Calculated properties

Th2N2Se (space group P-3m1), -2% axial strain in the [1-100] direction; LAK; computed band gap: 1.88 eV
ScInAl2N4 (space group C2/m), +1.6% biaxial strain in the (100) plane; r2SCAN; computed smallest direct gap: 2.573 eV
Y2NS (space group P6_3/mmc); PET-OMat-S (machine-learned potential); elastic constant C44: 82.38 GPa; Poisson's ratio (Hill average): 0.232; longitudinal speed of sound in a polycrystal: 6.410 km/s; transverse speed of sound in a polycrystal: 3.786 km/s; elastic Debye temperature: 477.2 K
WRu3Co2 (space group P-6m2); PBEsol; volume: 12.9 Å³/atom
normal spinel magnesium aluminate, uniaxial strain ∥ [110]: +2%, transverse dimensions constant; HISS; computed band gap: 8.07 eV
L12 TaRh3, uniaxial strain ∥ [110]: -3.6%, transverse dimensions constant; PBEsol; density of states within about 0.2 eV of the Fermi level: 0.496 states/eV per atom; mean Fermi velocity: 5.576 10⁵ m/s; energy relative to the unstrained cell: 36.07 meV/atom; uniaxial stress, positive in tension: -23.51 GPa
Cs2MoOBr5 (space group I4mm); LDA (remark: doubtful: it includes the strain energy of another functional's geometry); formation energy: -1.63 eV/atom
Sc3SiC (space group Pm-3m); MACE-MPA-0 (machine-learned potential); shear modulus (Hill average): 81.21 GPa; Young's modulus (Hill average): 194.6 GPa; highest zone-centre vibration of the computed cell: 492.0 cm⁻¹; Poisson's ratio (Hill average): 0.198; longitudinal speed of sound in a polycrystal: 7.995 km/s; transverse speed of sound in a polycrystal: 4.906 km/s